Calculated properties

Compound  Case  Functional  Remark  Result
bare α-quartz SiO2(0001), closed by siloxane bridges  etch step (*O)3SiF + HF(g) + HF(g) → (*O)2SiF2 + *OH + HF(g) (HF breaking the Si-O back bond, with a second HF as the proton's relay; once the site has reacted with 1 HF), 1.44 nm² cell  HSE06-D3(BJ)//r²SCAN+rVV10  not checked against measurements; a better way to the gas may need less  desorption energy of the gas-phase product 0.30 eV
Ge(111) with one H bonded to every outermost Ge atom  etch step (*Ge)2GeI2 → the surface without it + GeI2(g) (GeI2 leaving; once the site has reacted with 1 HI), 1.25 nm² surface cell  r²SCAN+rVV10  this method missed its lab check on desorption; the product is barely a minimum  E$_{des}$ of the gaseous product 0.61 eV